Calculated properties

| compound | symmetry | functional | result |
|---|---|---|---|
| σ-Ni2P2O7 | P2_1/c, #14 | Boltzmann equation in r²SCAN+U | relative coherence contribution to the lattice thermal conductivity at 300 K (r2SCAN+U) 12.92 %; mean relative phonon linewidth at 300 K (r2SCAN+U) 3.2 % |
| Ba2BiIrO6 | R-3, #148 | r²SCAN | density 8.38 g/cm^3; decomposition energy (negative if stable) 19 meV/atom; cohesion energy 4.94 eV/atom; electronic density of states at the Fermi level N(EF) 0.21 per eV per atom |
| GeSi7 | P-43m | time-dependent LDA | energy loss at the strongest EEL peak by time-dependent density functional theory 16.6 eV |
| LaSI | Pbca, #61 | HSE06+D3 | calculated energy gap 3.01 eV |